Simulation summary

| Compound | Symmetry | System | Theory | Remark | Result |
|---|---|---|---|---|---|
| Sr₂NaSiBr | P4mm | - | PET-MAD-S 1.6 (machine-learned potential) | - | volume 42.9 Å³ per atom |
| Re₂AuNaO₈ | I-4 | under 4.5 GPa pressure | r2SCAN meta-GGA | - | computed band gap 1.45 eV |
| B₂PN | - | sheet, biaxial strain ε_∥ = -3% | AM05 | without LO-TO splitting | highest zone-center phonon 1416 cm⁻¹ |
| AlCu₂Ag | F-43m | - | DFT-LDA | - | density of states within about 0.2 eV of the Fermi level 0.259 states/eV per atom; mean Fermi velocity 12.48 10⁵ m/s |